We ran PBEsol on TiTaRu2 [P4/mmm, No. 123] and found that its lattice parameter a is 3.064 Å, its lattice parameter c is 6.300 Å, its ρ is 12.10 g/cc, its average nearest-neighbor distance is 2.660 Å and its minimum atomic pair distance r_min is 2.641 Å.